DFT-r2SCAN gives B1 InAs ((001) plane strained biaxially by +2%, remaining dimensions unchanged) a mean distance to the closest neighbouring atom of 2.842 Å, a distance from arsenic to the closest atom in its first coordination shell of 2.842 Å and a longest As–neighbour distance in the first coordination sphere of 2.898 Å.
DFT-r2SCAN predicts that YVN2 [R-3m] (using the YTaN2 cell parameters) has a mean distance to the closest neighbouring atom of 2.250 Å and a mean bond length between the V site and its 6 nearest neighbours of 2.196 Å.
rVV10 gives VS2 [R-3m] (on the lattice of TaS2) a mean distance to the closest neighbouring atom of 2.414 Å and a mean bond length between the V site and its 6 nearest neighbours of 2.414 Å.
DFT-r2SCAN gives VRh [Cmmm] ((100) plane strained biaxially by +4.5%, remaining dimensions unchanged) a mean distance to the closest neighbouring atom of 2.533 Å, a distance from vanadium to the closest atom in its first coordination shell of 2.356 Å and a longest V–neighbour distance in the first coordination sphere of 2.913 Å.
DFT-r2SCAN predicts that NiMgZn5 [P4/mmm] (using the NiAgZn5 cell parameters) has a mean distance to the closest neighbouring atom of 2.504 Å and a mean bond length between the Mg site and its 12 nearest neighbours of 2.784 Å.
DFT-r2SCAN predicts that scheelite LuNbO4 ((001) plane strained biaxially by +1%, remaining dimensions unchanged) has a mean distance to the closest neighbouring atom of 1.952 Å, a distance from lutetium to the closest atom in its first coordination shell of 2.314 Å and a longest Lu–neighbour distance in the first coordination sphere of 2.346 Å.
r2SCAN+D3(BJ) gives TaWMo2S8 [P3m1] (using the TaWV2S8 cell parameters) a mean distance to the closest neighbouring atom of 2.417 Å and a mean bond length between the Mo site and its 6 nearest neighbours of 2.409 Å.
DFT-HSE06 gives alpha-GeTe [R3m] (+2.25% shear strain between [0001] and [1-100]) a mean distance to the closest neighbouring atom of 2.804 Å, a distance from germanium to the closest atom in its first coordination shell of 2.804 Å and a longest Ge–neighbour distance in the first coordination sphere of 3.333 Å.
DFT-r2SCAN predicts that InNi2Si2 [I4/mmm] (using the MgNi2Si2 cell parameters) has a mean distance to the closest neighbouring atom of 2.400 Å and a mean bond length between the In site and its 16 nearest neighbours of 2.990 Å.
DFT-r2SCAN gives BaSr2Tl3S3Cl3 [Cm] ((001) plane strained biaxially by +2%, remaining dimensions unchanged) a mean distance to the closest neighbouring atom of 3.011 Å, a distance from strontium to the closest atom in its first coordination shell of 2.964 Å and a longest Sr–neighbour distance in the first coordination sphere of 2.999 Å.
DFT-r2SCAN predicts that Sc3InGa2N6 [P3m1] (using the Sc3InAl2N6 cell parameters) has a mean distance to the closest neighbouring atom of 2.179 Å and a mean bond length between the Ga site and its 6 nearest neighbours of 2.142 Å.
DFT-r2SCAN predicts that HfNb2Pt [P42/mmc] (on the lattice of TiNb2Pt) has a mean distance to the closest neighbouring atom of 2.632 Å and a mean bond length between the Hf site and its 14 nearest neighbours of 2.981 Å.
DFT-r2SCAN gives YNiZn4 [R3m] (on the lattice of YPdZn4) a mean distance to the closest neighbouring atom of 2.722 Å and a mean bond length between the Ni site and its 6 nearest neighbours of 2.623 Å.
r2SCAN+rVV10 gives rock-salt PbSe [Fm-3m] ((110) plane strained biaxially by +1%, remaining dimensions unchanged) a mean distance to the closest neighbouring atom of 3.085 Å, a distance from lead to the closest atom in its first coordination shell of 3.085 Å and a longest Pb–neighbour distance in the first coordination sphere of 3.101 Å.
DFT-r2SCAN predicts that CsZnBiBr6 [P312] (using the CsCdBiBr6 cell parameters) has a mean distance to the closest neighbouring atom of 2.805 Å and a mean bond length between the Zn site and its 6 nearest neighbours of 2.659 Å.
DFT-r2SCAN predicts that V2MoO8 [Cmm2] (+2% strain along the [100] axis, no transverse cell relaxation) has a mean distance to the closest neighbouring atom of 1.728 Å, a distance from molybdenum to the closest atom in its first coordination shell of 1.693 Å and a longest Mo–neighbour distance in the first coordination sphere of 1.906 Å.
DFT-r2SCAN gives epsilon-Cu3Sn [Pmmn] (+4.5% shear strain between [010] and [100]) a mean distance to the closest neighbouring atom of 2.594 Å and a distance from copper to the closest atom in its first coordination shell of 2.571 Å.
DFT-r2SCAN gives Mg3ZnO4 [R-3m] (-1.5% strain along the [0001] axis, no transverse cell relaxation) a mean distance to the closest neighbouring atom of 2.090 Å, a distance from oxygen to the closest atom in its first coordination shell of 2.078 Å and a longest O–neighbour distance in the first coordination sphere of 2.124 Å.
DFT-r2SCAN gives VTiWSi6 [P2] (using the ZrTiWSi6 cell parameters) a mean distance to the closest neighbouring atom of 2.571 Å and a mean bond length between the V site and its 10 nearest neighbours of 2.694 Å.
DFT-r2SCAN predicts that Mg3Hf2Zr4In3 [P-1] (remark: doubtful: the k-mesh, or the interpolation on it, may be too coarse) has a mean distance to the closest neighbouring atom of 3.098 Å, a length of lattice vector a of 6.246 Å and a length of lattice vector b of 6.266 Å.
DFT-r2SCAN predicts that MgCdZn2S4 [I-42m] (using the MgCdZn2Se4 cell parameters) has a mean distance to the closest neighbouring atom of 2.504 Å and a mean bond length between the S site and its 4 nearest neighbours of 2.536 Å.
DFT-PBEsol predicts that YCrO3 [R-3c] (on the lattice of LaCrO3) has a mean distance to the closest neighbouring atom of 2.046 Å and a mean bond length between the Y site and its 3 nearest neighbours of 2.224 Å.
DFT-r2SCAN gives CrCuSe4 [P2/m] (using the CrAuSe4 cell parameters) a mean distance to the closest neighbouring atom of 2.432 Å and a mean bond length between the Cu site and its 4 nearest neighbours of 2.399 Å.
DFT-r2SCAN gives K2GeH6 [P-3m1] (on the lattice of K2SiH6) a mean distance to the closest neighbouring atom of 1.904 Å and a mean bond length between the Ge site and its 6 nearest neighbours of 1.681 Å.
DFT-HSE06 predicts that Rb2Au2HfS4 [C222] (using the Rb2Ag2HfS4 cell parameters) has a mean distance to the closest neighbouring atom of 2.703 Å and a mean bond length between the Au site and its 4 nearest neighbours of 2.591 Å.
DFT-r2SCAN predicts that Cu2Zn4AlSi [P-6m2] (using the Pt2Zn4AlSi cell parameters) has a mean distance to the closest neighbouring atom of 2.519 Å and a mean bond length between the Cu site and its 11 nearest neighbours of 2.657 Å.
DFT-r2SCAN gives Ti2Pt2Ni2InAl [P-4m2] (+1% strain along the [001] axis, no transverse cell relaxation) a mean distance to the closest neighbouring atom of 2.630 Å, a distance from aluminum to the closest atom in its first coordination shell of 2.574 Å and a longest Al–neighbour distance in the first coordination sphere of 2.601 Å.
DFT-r2SCAN gives MgYPdRh [F-43m] (using the MgYPdAu cell parameters) a mean distance to the closest neighbouring atom of 2.947 Å and a mean bond length between the Rh site and its 8 nearest neighbours of 2.947 Å.
DFT-PBEsol predicts that MoNi3 [I4/mmm] (using the MoPt3 cell parameters) has a mean distance to the closest neighbouring atom of 2.732 Å and a mean bond length between the Ni site and its 12 nearest neighbours of 2.764 Å.
DFT-r2SCAN predicts that Ga3B2P3Sb2 [R3m] ((0001) plane strained biaxially by +1%, remaining dimensions unchanged) has a mean distance to the closest neighbouring atom of 2.267 Å, a distance from boron to the closest atom in its first coordination shell of 1.974 Å and a longest B–neighbour distance in the first coordination sphere of 2.284 Å.
DFT-r2SCAN gives SrZn2P [I-4m2] (using the SrAu2P cell parameters) a mean distance to the closest neighbouring atom of 2.667 Å and a mean bond length between the Zn site and its 2 nearest neighbours of 2.472 Å.
DFT-r2SCAN predicts that In2PdNi [P4/mmm] (using the Mg2PdNi cell parameters) has a mean distance to the closest neighbouring atom of 2.682 Å and a mean bond length between the In site and its 12 nearest neighbours of 2.783 Å.